First-principles data

formula; symmetry; case; functional; result
Li4SrSb2; R-3m, rhombohedral; +4.5% shear strain between [1-100] and [0001]; DFT-r2SCAN; "energy relative to the unstrained cell 3.028 meV/atom; shear stress 0.914 GPa"
Ba2Nb2O7; C2/m, monoclinic; +3% uniaxial strain along [010]; DFT (LDA); "energy relative to the unstrained cell 0.632 meV/atom; uniaxial stress, positive in tension 0.331 GPa"
KAuSe2; P4/mbm, tetragonal; -3% biaxial strain in the (100) plane; PET-MAD-S 1.6 (machine-learned potential); "energy relative to the unstrained cell 10.45 meV/atom; mean in-plane stress, positive in tension -2.032 GPa"
ordered Sr0.75Ca0.25Br2; I4/mmm, tetragonal; +1.5% uniaxial strain along [001]; PET-MAD-S 1.6 (machine-learned potential); "energy relative to the unstrained cell 1.417 meV/atom; uniaxial stress, positive in tension 0.933 GPa"
SrTiSb; I4/mmm, tetragonal; +0.5% biaxial strain in the (110) plane; MACE-MPA-0 (machine-learned potential); "energy relative to the unstrained cell 0.369 meV/atom; mean in-plane stress, positive in tension 0.422 GPa"
spinel magnesium orthogermanate; -; -3% uniaxial strain along [001]; PET-OMAD-S (machine-learned potential); "energy relative to the unstrained cell 6.126 meV/atom; uniaxial stress, positive in tension -6.368 GPa"
SrCa4CdSe6; C2/m, monoclinic; -2.4% biaxial strain in the (010) plane; DFT-r2SCAN; "energy relative to the unstrained cell 10.30 meV/atom; mean in-plane stress, positive in tension -2.682 GPa"
Ag2SiSe3; P21/c, monoclinic; -1.2% uniaxial strain along [010]; DFT-PBEsol; "energy relative to the unstrained cell 0.437 meV/atom; uniaxial stress, positive in tension -0.505 GPa"
Cs2CoS2F; P-3m1, trigonal; +1.5% uniaxial strain along [0001]; SOGGA11; "energy relative to the unstrained cell 0.696 meV/atom; uniaxial stress, positive in tension 0.820 GPa"
ferroelectric lithium niobate; -; +1.2% uniaxial strain along [0001]; DFT-r2SCAN; "energy relative to the unstrained cell 0.971 meV/atom; uniaxial stress, positive in tension 2.455 GPa"
Sr2MnO2Cl2; I4/mmm; -0.8% uniaxial strain along [001]; PET-OMat-S (machine-learned potential); "energy relative to the unstrained cell 0.244 meV/atom; uniaxial stress, positive in tension -0.516 GPa"
potassium hexafluoroarsenate (KAsF6); R-3, rhombohedral; -1.5% uniaxial strain along [0001]; DFT-PBEsol; "energy relative to the unstrained cell 0.357 meV/atom; uniaxial stress, positive in tension -0.518 GPa"
wurtzite zinc sulfide; P63mc, hexagonal; +2.25% shear strain between [0001] and [1-100]; Stillinger-Weber (force field); "energy relative to the unstrained cell 0.647 meV/atom; shear stress 0.473 GPa"
Al6PAs5; C222, orthorhombic; -0.75% biaxial strain in the (001) plane; DFT-PBEsol; "energy relative to the unstrained cell 0.915 meV/atom; mean in-plane stress, positive in tension -0.846 GPa"
monoclinic indium tantalate; -; -0.5% uniaxial strain along [010]; DFT-r2SCAN; "energy relative to the unstrained cell 0.160 meV/atom; uniaxial stress, positive in tension -0.852 GPa"
Co2AlSi2; P-3m1, trigonal; +1.5% biaxial strain in the (10-10) plane, other dimensions held; PET-OMat-S (machine-learned potential); "energy relative to the unstrained cell 7.096 meV/atom; mean in-plane stress, positive in tension 5.930 GPa"
CuHg2InSe4; I-4, tetragonal; +1% biaxial strain in the (001) plane, other dimensions held; DFT-r2SCAN; "energy relative to the unstrained cell 1.955 meV/atom; mean in-plane stress, positive in tension 1.131 GPa"
Ir2CoNi; C2/m; +1.5% uniaxial strain along [100], other dimensions held; MACE-MPA-0 (machine-learned potential); "energy relative to the unstrained cell 4.071 meV/atom; uniaxial stress, positive in tension 6.546 GPa"
CsRbLi2Zn2O4; C222; +1% uniaxial strain along [001]; DFT-PBEsol; "energy relative to the unstrained cell 0.499 meV/atom; uniaxial stress, positive in tension 1.112 GPa"
CuAg2C3N3S3; Cm, monoclinic; +3.6% biaxial strain in the (001) plane, other dimensions held; PET-OMAD-S (machine-learned potential); "energy relative to the unstrained cell 9.330 meV/atom; mean in-plane stress, positive in tension 1.907 GPa"
InPS4; I-4; +1% uniaxial strain along [001]; DFT-r2SCAN; "energy relative to the unstrained cell 0.117 meV/atom; uniaxial stress, positive in tension 0.148 GPa"
germanium disulfide (GeS2); I-42d, tetragonal; +1.5% biaxial strain in the (001) plane; DFT-PBEsol; "energy relative to the unstrained cell 0.136 meV/atom; mean in-plane stress, positive in tension 0.212 GPa"
HfSeH2; Pmn21, orthorhombic; +2% uniaxial strain along [100]; r2SCAN+SOC; "energy relative to the unstrained cell 3.135 meV/atom; uniaxial stress, positive in tension 4.112 GPa"
SrLi2SiTe4; I-42m; +2.4% biaxial strain in the (001) plane, other dimensions held; DFT-r2SCAN; "energy relative to the unstrained cell 7.152 meV/atom; mean in-plane stress, positive in tension 1.471 GPa"
SrSnF6; P312, trigonal; +3.6% shear strain between [11-20] and [1-100]; r2SCAN+D3(BJ)-ATM; "energy relative to the unstrained cell 0.381 meV/atom; shear stress 0.204 GPa"
InGaAl4N3P3; Cm, monoclinic; +3% uniaxial strain along [100], other dimensions held; DFT-r2SCAN; "energy relative to the unstrained cell 9.168 meV/atom; uniaxial stress, positive in tension 6.077 GPa"
tetragonal barium titanate; -; -2.4% biaxial strain in the (110) plane; DFT-PBEsol; "energy relative to the unstrained cell 13.90 meV/atom; mean in-plane stress, positive in tension -7.712 GPa"
Sn2As2Te5; P-3m1, trigonal; -2% biaxial strain in the (0001) plane; r2SCAN+rVV10; "energy relative to the unstrained cell 6.401 meV/atom; mean in-plane stress, positive in tension -1.759 GPa"
tantalum tetratelluride (TaTe4); P4/mcc, tetragonal; +2.25% shear strain between [110] and [001]; DFT-PBEsol; "energy relative to the unstrained cell 0.423 meV/atom; shear stress 0.230 GPa"
Ca2In2S5; P-3m1, trigonal; +1.6% biaxial strain in the (0001) plane, other dimensions held; rVV10; "energy relative to the unstrained cell 4.343 meV/atom; mean in-plane stress, positive in tension 1.639 GPa"
HfSiO4; I41/amd; -2% biaxial strain in the (110) plane; DFT (LDA); "energy relative to the unstrained cell 10.09 meV/atom; mean in-plane stress, positive in tension -7.441 GPa"
YGaH6; R-3m; +2% biaxial strain in the (0001) plane; PET-OMAD-S (machine-learned potential); "energy relative to the unstrained cell 3.292 meV/atom; mean in-plane stress, positive in tension 3.190 GPa"